{"formula": "monoclinic zirconium oxide", "sg": "P21/c", "case": "cobalt atom occupying a zirconium lattice site, charge +1, spin 2, about C1 symmetry, nucleus: Zr with 7 O at 2.04 to 2.28 Å, 3.15 Å from the atom with the most spin", "xc": "DD-PBE0 on HSE06 geometries", "remark": "hardly checked against measurements for such a metal; a lower, rearranged state exists; the ground state is unsure; the isotropic part lacks core polarization", "b(⁹¹Zr) (axial hf coupling, A∥ = a + 2b) [MHz]": -0.73}
{"formula": "HfZrO4", "sg": "Pc", "case": "Al on Zr's site next to W on Hf's site, polar orthorhombic phase, Hf and Zr in alternate (001) planes, charge -3, spin 1, about C1 symmetry, nucleus: Zr with 7 O at 2.06 to 2.45 Å and 1 W at 2.77 Å, 2.77 Å from the atom with the most spin", "xc": "HSE06", "remark": "hardly checked against measurements for such a metal; the isotropic part lacks core polarization", "b(⁹¹Zr) (axial hf coupling, A∥ = a + 2b) [MHz]": 1.79}